Compound; Space group; Case; Method; Density of states within about 0.2 eV of the Fermi level [states/eV per atom]; Shear modulus (Hill average) [GPa]; Young's modulus (Hill average) [GPa]; Elastic constant C11 [GPa]; Elastic constant C12 [GPa]; Elastic constant C13 [GPa]
Sr6SnSiO2; No. 123; cell parameters taken from Ca6SnSiO2; PBEsol; 0.051; 62.54; 158.3; 193.1; 85.60; 58.89